Calculated properties

crystal; symmetry; functional; remark; electron effective mass [mₑ]
Sr₂ScBiO₆; No. 148; SOGGA; -; 0.63
InMnF₃; No. 40; HSEsol; not the ground state; 0.57
NaZnHgGaO₄; No. 82; LDA; -; 0.16
W₂SnS₅Te; No. 8; r2SCAN+rVV10; -; 1.27